DFT results

[r2SCAN+U] Li3Ni2Co2O8 (lithium nickel cobalt oxide) (space group P-1, #2): E_above_hull = 63 meV/atom, ρ_calc = 4.80 g cm⁻³
[r2SCAN+U] MnPaReO6 (manganese protactinium rhenium oxide) (space group P-31c, #163): m_e* = 7.40 m₀
[DFT (r2SCAN)] intermetallic Ca2Rh3PtSn4 (space group P-4m2, #115): ε_2^inter(0.5 eV) = 82, ε_2^inter(0.75 eV) = 51, ε_2^inter(1 eV) = 39, ε_2^inter(1.25 eV) = 29, ε_2^inter(1.5 eV) = 19, ε_2^inter(2 eV) = 10
[DFT (r2SCAN)] intermetallic Mg5Zn6 (space group Cmmm, #65): real part of the relative permittivity at 633 nm = -23, dielectric loss factor ε″ at 633 nm wavelength = 34
[r2SCAN+U] CrIrO4 (space group P2/c): abs(m_spin) on Cr (SOC) = 2.19 μB, abs(m_spin) on Ir (SOC) = 0.51 μB, abs(m_spin) on O (SOC) = 0.16 μB, spin contribution to the total magnetic moment with SOC = 1.26 μB per formula unit
[DFT (r2SCAN)] intermetallic NiIr2Zn5 (space group I4/mmm, #139): N(E_F) = 0.29 per eV per atom
[DFT (r2SCAN)] ordered MnRh2Ga0.5Al0.5 (space group P4/mmm, #123): number of electrons in occupied 3d states per Mn atom = 5.5, Mn 3d-band center vs. E_F (occupied states) = -2.92 eV, number of electrons in occupied 4d states per Rh atom = 8.5, Rh 4d-band center vs. E_F (occupied states) = -2.77 eV, number of electrons in occupied 4s states per Ga atom = 1.2, Ga 4s-band center vs. E_F (occupied states) = -7.32 eV
[DFT (r2SCAN)] ZnSc2S4 (space group Pnma): energy separation ΔE to the next valence band = 0.00 eV
[r2SCAN+SOC] SrCoAgGe (strontium cobalt silver germanide) (space group P4/nmm, #129): m_orb(Co) for M ∥ [1 −1 0] = 0.073 μB, orbital moment per Co atom (M ∥ c) = 0.057 μB
[r2SCAN shifted to the HSE06 gap] LiAlOS (space group Pmc21, #26): RI at 589 nm (along a) = 1.95, n_b(589 nm) = 1.88, refractive index along the c axis at 589 nm = 1.85
[DFT (r2SCAN)] ZrTi2Ge (zirconium titanium germanide) (space group Cmcm, #63): ⟨q_Bader⟩(Zr) = 1.31 e, ⟨q_Bader⟩(Ti) = 0.36 e, ⟨q_Bader⟩(Ge) = -2.03 e
[DFT (r2SCAN)] intermetallic MnAu4Ga (space group P-1, #2): Mn 3d partial density of states at the Fermi level per eV per Mn atom = 0.29, Au 5d partial density of states at the Fermi level per eV per Au atom = 0.078, Ga 4s partial density of states at the Fermi level per eV per Ga atom = 0.14, Ga 4p partial density of states at the Fermi level per eV per Ga atom = 0.34
[DFT (r2SCAN)] intermetallic Au2Zn2Ga (space group Pmmn, #59): number of electrons in occupied 5d states per Au atom = 9.7, Au 5d-band center vs. E_F (occupied states) = -5.24 eV, number of electrons in occupied 3d states per Zn atom = 10, Zn 3d-band center vs. E_F (occupied states) = -7.55 eV, number of electrons in occupied 4s states per Ga atom = 1.5, Ga 4s-band center vs. E_F (occupied states) = -6.48 eV
[DFT (r2SCAN)] NiIr2 (space group P-3m1): number of electrons in occupied 3d states per Ni atom = 8.7, Ni 3d-band center vs. E_F (occupied states) = -2.05 eV, number of electrons in occupied 5d states per Ir atom = 7.9, Ir 5d-band center vs. E_F (occupied states) = -3.83 eV
[r2SCAN+rVV10] Cs3Ce2ScS6 (cesium cerium scandium sulfide) (space group C2/m, #12): electron DOS mass m_de = 0.85 m₀, N_C (300 K) = 2e+19 cm^-3, energy separation to the next conduction band of the same spin = 0.31 eV, opposite-spin CB edge relative to the overall CB minimum = 0.08 eV, hole DOS mass m_dh = 13 m₀, effective density of states at the valence band edge at 300 K = 1.2e+21 cm^-3
[DFT (r2SCAN)] La2PdPt3As4 (lanthanum palladium platinum arsenide) (space group P-4m2, #115): real part of the relative permittivity at 633 nm = 4.2, dielectric loss factor ε″ at 633 nm wavelength = 13
[r2SCAN+U] RbK2PuF6 (rubidium potassium plutonium fluoride) (space group P21/c, #14): spin splitting between the valence band edges = 4.49 eV, opposite-spin conduction band edge above the CBM = 0.14 eV
[DFT (r2SCAN)] Ba3ZnPu2O9 (space group P-3m1): m_e* = 30.00 m₀
[DFT (r2SCAN)] CuMgSi2O6 (space group C2/c) (remark: elastically unstable): ρ_calc = 3.87 g cm⁻³
[r2SCAN+rVV10] Gd2Cl5 (gadolinium chloride) (space group P21/m, #11): mean Bader basin volume V_Bader of Gd = 17.6 Å^3, mean Bader basin volume V_Bader of Cl = 27.3 Å^3
[r2SCAN+rVV10] Tl2PbGe2S6 (space group C2/c, #15): mean Bader basin volume V_Bader of Tl = 31.2 Å^3, mean Bader basin volume V_Bader of Pb = 24.3 Å^3, mean Bader basin volume V_Bader of Ge = 12.3 Å^3, mean Bader basin volume V_Bader of S = 29.2 Å^3
[DFT (r2SCAN)] Te2SO4F6 (space group P212121, #19): energy separation ΔE to the next valence band = 0.00 eV
[r2SCAN+rVV10] K3Sr2NpS6 (potassium strontium neptunium sulfide) (space group C2/m, #12), neptunium-237 Mössbauer spectra: δ(Np) relative to NpAl2 = -20 mm/s
[DFT (r2SCAN)] Tl2Cu3(SeO3)6 (space group P-1, #2): B_0 = 29 GPa
[DFT (r2SCAN)] intermetallic Ba2Ir2In (space group C2/c, #15): shortest Ir–Ir bond length = 2.51 Å, shortest Ir–In distance = 2.80 Å, shortest Ba–Ir distance = 3.21 Å
[r2SCAN+rVV10] CaCuScTe3 (calcium copper scandium telluride) (space group P21/m, #11): ⟨q_Bader⟩(Ca) = 1.47 e, ⟨q_Bader⟩(Cu) = 0.13 e, ⟨q_Bader⟩(Sc) = 1.69 e, ⟨q_Bader⟩(Te) = -1.10 e
[r2SCAN+U] Mg30MnNbO32 (space group P4/mmm): net magnetization = 0.03 Bohr magnetons per atom
[DFT (r2SCAN)] HfTiN (space group Pmn21): absolute value of the nuclear quadrupole coupling constant of titanium = 27.0 MHz, highest zero-field quadrupole resonance frequency of the Ti nuclei = 5.39 MHz, N-site V_zz = 0.35 ×10²¹ V/m², electric field gradient asymmetry η at the nitrogen nucleus = 0.01, absolute value of the nuclear quadrupole coupling constant of nitrogen = 0.172 MHz, highest zero-field quadrupole resonance frequency of the N nuclei = 0.129 MHz
[DFT (r2SCAN)] CaSnN2 (calcium tin nitride) (space group Pna21, #33): modulus of rigidity = 37.1 GPa, Young's modulus (Y) = 99.2 GPa, Poisson's ratio (μ) = 0.34, ρ_calc = 4.70 g cm⁻³, bulk modulus B = 94.2 GPa, universal anisotropy index A^U = 1.5
[r2SCAN+rVV10 shifted to the HSE06 gap] LiPb2BiSe4 (lithium lead bismuth selenide) (space group P2/m, #10): refractive index in the long-wavelength limit = 4.23, high-frequency dielectric constant = 17.9, refractive index at a wavelength of 589 nm = 5.62, long-wavelength Δn = 0.213, birefringence at 589 nm = 1.523, lowest photon energy with direct absorption coefficient α_dir ≥ 1 μm⁻¹ = 0.89 eV
[DFT (r2SCAN)] Y10In3As3 (yttrium indium arsenide) (space group P-62m, #189): shortest Y–As distance = 2.96 Å, shortest Y–In distance = 3.02 Å
[r2SCAN+rVV10] Pb2Zr3S8 (lead zirconium sulfide) (space group C2/m, #12): mean Bader basin volume V_Bader of Pb = 25.7 Å^3, mean Bader basin volume V_Bader of Zr = 12.5 Å^3, mean Bader basin volume V_Bader of S = 29.8 Å^3